Calculated properties

1. a-SiO2 with 4.1 surface OH sites per nm², band of the Si-O stretch of OH bonded to Si (mixed with the motion of the slab's own bonds; 4 modes per cell) at the reacting site before the step O-H* + SiMe3(NMe2) → O-SiMe2(NMe2)* + CH4, cell area 1.5 nm²: r2SCAN+rVV10 (remark: one small patch, and a learned potential made the glass) average length of the bonds undergoing the stretching vibration 1.619 Å, longitudinal Cartesian force constant between the bonded atoms 28.0 eV/Å², proportion of the band due to the named motion 62 %
2. clean Si(001)-2×1, reaction PH3(g) → PH2* + H* (dissociative adsorption; PH2 goes to the Si atom and H to the Sb atom) at the two atoms of one dimer (bare Si and bare Sb), 2.36 nm² cell: r2SCAN+rVV10 ZPE correction to the transition state energy, referenced to the separated reactants -0.04 eV, ZPE correction to the reaction energy, separated reactants → product 0.02 eV
3. pair of neutral Ne and Sc atoms in vacuum, lowest electronic state found, unrestricted calculation: scalar-relativistic r2SCAN (remark: spin-contaminated, so the true ground state's may differ) net number of unpaired electrons at 3 Å 1, net number of unpaired electrons at 3.25 Å 1
4. gas-phase reaction HfCpCl3 + B(OH)(OSiH3)2 → Hf(OB(OSiH3)2)Cl3 + CpH, second reactant: a molecular model of boron's hydroxyl; surface modeled: silica: PW6B95-D3(BJ)//ωB97X-D3(BJ) (remark: not checked against measurements; another of the model's groups binds in the highest saddle, which may lie too low; part of the path wasn't followed, so the barrier may be higher) ΔH‡(298 K) relative to separated reactants on the singlet surface 73.3 kJ/mol
5. gas-phase ion-pair formation e⁻ + HfCl(OMe)2 → Hf(OMe)2⁺ + Cl⁻ + e⁻: r2SCAN-D4//ωB97X-D3(BJ) (remark: not checked against measurements) thermochemical threshold at 0 K 7.79 eV
6. a-Al2O3 slab with 7.2 surface OH per nm², reaction O-H* + MoCp2H2 → O-MoH2(C5H5)* + CpH (MoCp2H2 = bis(cyclopentadienyl)dihydridomolybdenum) at a full inhibitor layer of bis(dimethylamino)dimethylsilane (bound by SiMe2(NMe2)2 + H* → SiC4H12N* + C2H7N; 1.8 per nm²), supercell area 1.11 nm², p_gas = 10 Pa: transition-state theory on rev-vdW-DF2//r2SCAN+rVV10 (remark: not checked against measurements; one patch of a glass that a learned potential made; the slab has a lower form; with estimated vibrations) log10 of the net turnover frequency in s⁻¹ at 150 °C, neglecting competing reactions -25.2, log10 of the net turnover frequency in s⁻¹ at 250 °C, neglecting competing reactions -20.6, log10 of the net turnover frequency in s⁻¹ at 350 °C, neglecting competing reactions -17.4
7. bare, unpassivated NiSi(010) (space group No. 62, Pnma setting, b shortest), C atom (bonded to H and 2 C, and to Ni of the surface) of intact adsorbed acetylacetone (enol), coverage 0.89 × 10¹⁴ cm⁻²: r2SCAN+rVV10 (remark: the thin slab distorts; the surface is metastable, as it has a lower form) C-H bond distance 1.09 Å, shortest C–C bond length 1.38 Å, upper end of the C–C bond-length range 1.51 Å, bond length between adsorbate C and surface Ni 2.16 Å, height above the topmost non-hydrogen atom of the adsorbate-free surface 2.1 Å
8. the gas-phase dissociative electron attachment e⁻ + TeMe(SH) → TeMe⁻ + SH: ωB97M-V//ωB97X-D3(BJ) (remark: not checked against measurements) thermochemical threshold at 0 K 0.56 eV